{"compound": "NH4Br", "space_group": "P-43m", "method": "r²SCAN+rVV10", "mean Bader atomic volume of nitrogen [Å^3]": 14.8, "mean Bader atomic volume of hydrogen [Å^3]": 3.0, "mean Bader atomic volume of bromine [Å^3]": 36.6}